{"compound": "hexagonal boron nitride", "system": "nitrogen–boron divacancy (V_N–V_B), at the measured lattice, charge -1, spin 1/2, about C2v symmetry, nucleus: B with 3 N at 1.39 to 1.47 Å, 1.39 Å from the atom with the most spin, mean of 2 alike", "method": "HSE06", "remark": "in a test radical the isotropic part was over 25% off the all-electron value", "principal ¹¹B hyperfine coupling constant of smallest magnitude [MHz]": -1.74, "principal ¹¹B hyperfine coupling constant with the second-largest absolute value [MHz]": -9.76, "¹¹B principal hyperfine component A_zz (largest in magnitude) [MHz]": -13.7, "core-polarization correction to the ¹¹B Fermi-contact hyperfine coupling [MHz]": 1.68}
{"compound": "amorphous indium-gallium oxide (3:1 In:Ga)", "system": "Ga atom (bonded to 4 O; 3.18 Å from the defect) at interstitial H (charge -1; as H on metal; nearest metals In at 1.9 Å, In at 2.0 Å, Ga at 2.8 Å, Ga at 3.2 Å and In at 3.4 Å)", "method": "HSE06 on r²SCAN geometries", "remark": "such values missed their lab check; a learned potential made the glass; usually not the lowest form at this charge; the sign means little, as η is near 1", "C_Q(⁷¹Ga) [MHz]": -18.5}
{"compound": "gas-phase dissociative ionization e⁻ + SiHMe2 → SiHMe + CH3⁺ + 2 e⁻", "method": "ωB97M-V//ωB97X-D3(BJ)", "remark": "not checked against measurements", "reaction threshold energy from thermochemistry at 0 K [eV]": 12.37}
{"compound": "surface reaction OH(ads) → H(ads) + O(ads) on Cu(111)", "method": "RPBE//rev-vdW-DF2", "remark": "not checked against measurements", "Δ_rE for separately adsorbed species [eV]": 0.58}
{"compound": "amorphous indium-zinc oxide (1:3 In:Zn)", "system": "O atom (bonded to 1 In and 3 Zn; 3.59 Å from the defect) at interstitial H (charge -1; as H on metal; nearest metals Zn at 1.7 Å, Zn at 1.7 Å, Zn at 2.6 Å, In at 3.0 Å and Zn at 3.1 Å)", "method": "HSE06 on r²SCAN geometries", "remark": "such values missed their lab check; a learned potential made the glass; usually not the lowest form at this charge; includes a lasting rearrangement of the glass", "oxygen-17 quadrupolar coupling C_Q [MHz]": -3.25}
{"compound": "wurtzite GaN", "space_group": "P63mc", "system": "vacancy of N, in its lowest form at each charge", "method": "r²SCAN", "remark": "not checked against measurements", "defect relaxation volume in charge state +3 at E_F = E_VBM [Å^3]": 12.6, "defect relaxation volume in charge state +3 at E_F = E_CBM [Å^3]": 29.7, "dE_f/dε_∥ ((001) biaxial strain, tension positive, charge state +3, E_F = E_VBM) [meV/%]": -342, "formation energy change per unit tensile strain under [100] uniaxial stress, q = +3, E_F at the valence band maximum [meV/%]": -116}
{"compound": "amorphous Al2O3 with 7.2 OH per nm²", "system": "reaction Mo(PhEt)2 → Mo(PhEt)* + PhEt (Mo(PhEt)2 = bis(ethylbenzene)molybdenum), 2.22 nm² cell", "method": "HSE06-D3(BJ)//r²SCAN+rVV10", "remark": "r2SCAN+rVV10 missed its lab check on barriers; a lower path may exist; one patch of a glass that a learned potential made; other bonds change too; the saddle may be that of another motion; the slab has a lower form", "barrier height measured from the adsorbed state [eV]": 2.16, "transition-state energy referenced to the reactants at infinite separation [eV]": 0.89}
{"compound": "low-density amorphous structure of InGaZnO4 at 4.75 grams per cubic centimetre", "system": "Ga atom (bonded to 4 O; 3.76 Å from the defect) at an O vacancy (charge +2; the missing O was bonded to 2 In and 1 Ga; nearest metals Ga at 2.0 Å, In at 2.4 Å, Zn at 2.8 Å, Ga at 2.8 Å and In at 2.8 Å)", "method": "r²SCAN", "remark": "not checked against measurements; a learned potential made the glass; includes a lasting rearrangement of the glass; without the cell's charged background, about 0.2 eV higher per unit of positive charge; with the core hole its sign may differ", "initial-state Ga 1s binding energy relative to the average for gallium in the defect-free film [eV]": 0.37, "initial-state ΔBE(Ga 1s) vs. the same atom without the defect [eV]": 0.23}
{"compound": "CH3CH2CH2C on the Al-terminated (100) surface of RuAl", "method": "rev-vdW-DF2", "remark": "this method missed its lab check", "E_form using CH4 gas and H2 gas as references [eV]": 3.80}
{"compound": "clean TiN(100) slab", "system": "O atom (bonded to C, and to Ti of the surface; one of 2 alike) of intact adsorbed CO2, coverage 0.86 per nm²", "method": "PBEsol ΔSCF on r²SCAN+rVV10 geometries", "remark": "not checked against measurements", "O 1s XPS chemical shift referenced to O bonded to C in the free CO2 molecule after addition of the adsorbate-free surface's work function [eV]": -7.07}
{"compound": "the gas-phase dissociative electron attachment e⁻ + GaCl(NEt2) → GaCl + NEt2⁻", "method": "PBE0-D3(BJ)//ωB97X-D3(BJ)", "remark": "not checked against measurements", "reaction threshold energy from thermochemistry at 0 K [eV]": 0.22}
{"compound": "quartz (silicon dioxide)", "space_group": "P3_221, #154", "system": "hydrogen interstitial (H_i), in its lowest form at each charge", "method": "HSE06", "remark": "energies and stresses disagree on it; not checked against measurements", "pressure coefficient of ε(+1/-1) − E_V [meV/GPa]": 64, "shift per unit pressure of the (+1/-1) trap depth measured from the conduction band edge, E_C − E_T [meV/GPa]": 41}
{"compound": "4H-silicon carbide", "space_group": "P6_3mc, #186", "system": "gallium-on-silicon substitution (Ga_Si), on the 2b site with 4 C neighbours at a mean 1.89 Å", "method": "r²SCAN with HSE06 band edges + a polaron self-interaction correction", "remark": "may be too deep; the host's gap may be too narrow; this method missed its lab check", "E(0/-1) - E_VBM [eV]": 0.37, "E_CBM - E(0/-1) [eV]": 2.77, "lab value": "SiC (4H, P63mc): defect level above the valence band 267 meV (for Ga, acceptor, photoluminescence), defect level above the valence band 0.3 eV (for Ga, acceptor)"}
{"compound": "gas-phase dissociative ionization e⁻ + AsH2(OiPr) → AsH(OiPr)⁺ + H + 2 e⁻", "method": "CCSD(T)//ωB97X-D3(BJ)", "remark": "not checked against measurements", "reaction threshold energy from thermochemistry at 0 K [eV]": 10.60}
{"compound": "gas-phase reaction GaH2F → GaH2 + F", "method": "a collision-limit estimate on CCSD(T)//PBE0-D3(BJ)", "remark": "not checked against measurements", "log₁₀ of the upper-bound high-pressure-limit rate coefficient in s⁻¹ at 200 °C": -44.5, "log₁₀ of the upper-bound high-pressure-limit rate coefficient in s⁻¹ at 300 °C": -33.8, "log₁₀ of the upper-bound high-pressure-limit rate coefficient in s⁻¹ at 400 °C": -26.3}
{"compound": "nitrogen vacancy (V_N) in the vicinity of the Si4O5N2/Si(001) interface", "system": "3.4 Å into the amorphous Si4O5N2 from interface 1, at a site bonded to 3 Si, Fermi level at the VBM of Si, against N2 molecules", "method": "HISS", "remark": "one site in one model; not checked against measurements", "defect formation energy in charge state 0 [eV]": 3.89, "defect formation energy in charge state -1 [eV]": 5.09}